When a Se atom occupying a Te lattice site (SeTe) (5-fold site) in CoTaTe$_{2}$ [#14] (1-in-16 replacement) is calculated with HSE06+D3(BJ), the electronic density of states near the Fermi level (within about 0.4 eV) is 0.191 states/eV per atom.
When Co$_{2}$PtTi [#123] is calculated with DFT-PBEsol, the electronic density of states near the Fermi level (within about 0.4 eV) is 1.002 states/eV per atom, the G$_{H}$ is 149.4 GPa, the Hill-averaged Young's modulus is 374.5 GPa, the elastic stiffness constant C$_{11}$ is 401.8 GPa, the elastic stiffness constant C$_{12}$ is 177.4 GPa and the elastic stiffness constant C$_{13}$ is 183.5 GPa.
We ran DFT (r2SCAN) on a Se atom occupying a Te lattice site (SeTe) (site 1 of 2) in As$_{3}$GeTe$_{4}$Y$_{8}$ [#166] (1-in-8 replacement) and found that its electronic density of states near the Fermi level (within about 0.4 eV) is 0.321 states/eV per atom.
We ran DFT-PBEsol on a Cu atom occupying an Au lattice site (CuAu) in Au$_{2}$Pd$_{9}$Zr [#123] (1-in-4 replacement) and found that its electronic density of states near the Fermi level (within about 0.4 eV) is 0.858 states/eV per atom.
When a Bi atom occupying a Sb lattice site (BiSb) (site 3 of 3) in CuPd$_{3}$Sb$_{4}$Sr$_{2}$ [#115] (1-in-16 replacement) is calculated with r²SCAN+SOC, the electronic density of states near the Fermi level (within about 0.4 eV) is 0.381 states/eV per atom.
When a neutral Ru vacancy (site 1 of 3) in Ti3Ta2NbRu6 [I4mm] (24-atom cell) is calculated with DFT-PBEsol, the electronic density of states near the Fermi level (within about 0.4 eV) is 0.779 states/eV per atom.
When a Mn atom occupying a Fe lattice site (MnFe) (site 1 of 3) in Co$_{5}$Fe$_{3}$Ni$_{2}$ [#8] (1-in-9 replacement) is calculated with DFT-PBEsol (remark: doubtful), the electronic density of states near the Fermi level (within about 0.4 eV) is 1.217 states/eV per atom, the spin polarization near the Fermi level is -26.38 %, the total spin magnetic moment of the cell is 41.34 μB and the largest atomic spin magnetic moment is 2.442 μB.
When K substituting for Ta in TaSi2 [P3212] (1 in 9) is calculated with r²SCAN+rVV10, the electronic density of states near the Fermi level (within about 0.4 eV) is 0.273 states/eV per atom.
We ran r²SCAN+D3(BJ) on Se$_{5}$TeTi$_{6}$ [#35] and found that its electronic density of states near the Fermi level (within about 0.4 eV) is 0.650 states/eV per atom and its TiTe–TiSe mixing energy (P4/nmm endmembers as reference) is 8.710 meV atom⁻¹.
When neutral Ti on the Hf site (TiHf) in HfN$_{6}$Ti$_{5}$ [#123] (cell size N$_{atoms}$ = 48) is calculated with optB88-vdW, the electronic density of states near the Fermi level (within about 0.4 eV) is 0.430 states/eV per atom.
We ran DFT-PBEsol on a neutral Ta-site vacancy (VTa) (site 3 of 4) in RuTa$_{15}$ [#221] (cell size N$_{atoms}$ = 32) and found that its electronic density of states near the Fermi level (within about 0.4 eV) is 1.113 states/eV per atom.
When a Hf atom occupying a Zr lattice site (HfZr) in C$_{2}$TaZr [#166] (1-in-8 replacement) is calculated with r²SCAN+SOC, the electronic density of states near the Fermi level (within about 0.4 eV) is 0.245 states/eV per atom.
When a Mn atom occupying a Hf lattice site (MnHf) in CuHfSn [#129] (1-in-8 replacement) is calculated with DFT (r2SCAN), the electronic density of states near the Fermi level (within about 0.4 eV) is 0.388 states/eV per atom, the spin polarization near the Fermi level is -4.64 %, the total spin magnetic moment of the cell is 4.33 μB and the largest atomic spin magnetic moment is 4.022 μB.
We ran BEEF-vdW on C$_{7}$Hf$_{3}$Ti$_{4}$ [#166] and found that its electronic density of states near the Fermi level (within about 0.4 eV) is 0.165 states/eV per atom.
When CaF2-type Al$_{2}$Pt is calculated with DFT-PBEsol, the electronic density of states near the Fermi level (within about 0.4 eV) is 0.389 states/eV per atom.
When Au3CuSn4 [P-3m1] is calculated with SG4, the electronic density of states near the Fermi level (within about 0.4 eV) is 0.361 states/eV per atom.
When neutral Ca on the Al site (CaAl) in Al$_{4}$CaMg$_{8}$ [#12] (cell size N$_{atoms}$ = 26) is calculated with DFT (LDA), the electronic density of states near the Fermi level (within about 0.4 eV) is 0.398 states/eV per atom.
We ran vdW-DF3-opt2 on neutral interstitial Ni (Ni$_{i}$) in Ge$_{2}$NiSr [#10] (cell size N$_{atoms}$ = 32) and found that its electronic density of states near the Fermi level (within about 0.4 eV) is 0.458 states/eV per atom.
When a Cd atom occupying a Pd lattice site (CdPd) (site 2 of 4) in NiPd$_{9}$Sn$_{2}$ [#123] (11.1% Cd doping) is calculated with hybrid DFT (HSE06) (remark: doubtful: the run may have ended in a false, metastable or unconverged electronic or spin state), the electronic density of states near the Fermi level (within about 0.4 eV) is 0.255 states/eV per atom, the spin polarization near the Fermi level is -12.23 %, the total spin magnetic moment of the cell is 1.815 μB and the largest atomic spin magnetic moment is 1.532 μB.
We ran hybrid DFT (HSE06) on a Lu atom occupying an Y lattice site (LuY) (next to 2 As and 4 Se) in AsSe$_{3}$Y$_{4}$ [#221] (1-in-16 replacement) and found that its electronic density of states near the Fermi level (within about 0.4 eV) is 0.394 states/eV per atom.
We ran DFT (r2SCAN) on Re substituting for Zr (3-fold site) in hexagonal ZrO [P-62m] (1 in 18) and found that its electronic density of states near the Fermi level (within about 0.4 eV) is 0.240 states/eV per atom.
We ran mTASK on S$_{6}$Se$_{2}$Sn$_{3}$Ta [#6] and found that its electronic density of states near the Fermi level (within about 0.4 eV) is 0.144 states/eV per atom.
When a Zn atom occupying an In lattice site (ZnIn) in InMg$_{2}$Nb [#123] (1-in-8 replacement) is calculated with hybrid DFT (HSE06), the electronic density of states near the Fermi level (within about 0.4 eV) is 0.304 states/eV per atom.
We ran N12 on GaSe$_{4}$Y$_{5}$ [#87] and found that its electronic density of states near the Fermi level (within about 0.4 eV) is 0.348 states/eV per atom.
When a neutral Ta vacancy in Ta2NbMoCo12 [C2] (32-atom cell) is calculated with hybrid DFT (HSE06), the electronic density of states near the Fermi level (within about 0.4 eV) is 0.365 states/eV per atom, the spin polarization near the Fermi level is 1.85 %, the total spin magnetic moment of the cell is 26.64 μB and the largest atomic spin magnetic moment is 1.628 μB.
We ran hybrid DFT (HSE06) on a neutral Cu-site vacancy (VCu) (next to 8 Al and 3 Pt) in Al$_{6}$Cu$_{2}$NiPt [#156] (cell size N$_{atoms}$ = 30) and found that its electronic density of states near the Fermi level (within about 0.4 eV) is 0.166 states/eV per atom.
When a neutral Nb-site vacancy (VNb) in IrNbNi$_{4}$ [#216] (cell size N$_{atoms}$ = 24) is calculated with AM05, the electronic density of states near the Fermi level (within about 0.4 eV) is 1.459 states/eV per atom, the spin polarization near the Fermi level is -17.38 %, the total spin magnetic moment of the cell is 5.035 μB and the largest atomic spin magnetic moment is 0.276 μB.
We ran DFT (r2SCAN) on a Pt atom occupying an Au lattice site (PtAu) in Au$_{2}$CuTi [#123] (1-in-16 replacement) (remark: doubtful: the cells may differ in a second way, such as a distortion that only some of them made, so their differences needn't come from the stated change) and found that its electronic density of states near the Fermi level (within about 0.4 eV) is 0.503 states/eV per atom, its spin polarization near the Fermi level is 22.29 %, its total spin magnetic moment of the cell is 7.531 μB and its largest atomic spin magnetic moment is 0.813 μB.
When In3Ga [Pm-3m] is calculated with LAK, the electronic density of states near the Fermi level (within about 0.4 eV) is 0.427 states/eV per atom.
We ran hybrid DFT (HSE06) on CCuNb$_{2}$ MAX phase and found that its electronic density of states near the Fermi level (within about 0.4 eV) is 0.513 states/eV per atom.
We ran DFT (r2SCAN) on a neutral S-site vacancy (VS) in spinel Co$_{2}$NiS$_{4}$ (cell size N$_{atoms}$ = 28) and found that its electronic density of states near the Fermi level (within about 0.4 eV) is 0.616 states/eV per atom.
When MnFeCo2Ni4 [P4mm] is calculated with DFT-PBEsol, the electronic density of states near the Fermi level (within about 0.4 eV) is 1.134 states/eV per atom, the spin polarization near the Fermi level is -1.19 % and the largest atomic spin magnetic moment is 2.814 μB.